We ran vdW-DF-C09 on MgYPt₂Si₂ (P-3m1) (remark: doubtful: it includes the strain energy of another functional's geometry) and found that its ΔE_f is -1.0 eV/atom.
When ScAgTe₂ (P-3m1) is calculated with evGW@r2SCAN, the calculated bandgap is 1.4 eV.